DFT results

Crystal  Case  Functional  Remark  Dissociation constant (pKa, 25 °C)
loss of H⁺ from [Sr(HSO4)(H2O)7]⁺ to give [Sr(SO4)(H2O)7] in water  ligand, in any protonation state: sulfate  PBE0-D3(BJ)/SMD//B3LYP-D4 with 12 explicit outer waters  the same calculation in ωB97M-V/SMD missed its lab check; the method's mean absolute error on like measurements is 2.2 log units  2.4